Simulation summary

r²SCAN+rVV10 run on bare monoclinic ZrO2(-111), As atom (bonded to 3 H, and to Zr of the surface) of intact adsorbed AsH3, coverage 0.75 per nm² finished: min. As-H bond distance = 1.50 Å, maximum As–H bond length = 1.51 Å, As–Zr(surf) bond length = 3.02 Å, vertical distance above the highest heavy atom of the adsorbate-free surface = 1.8 Å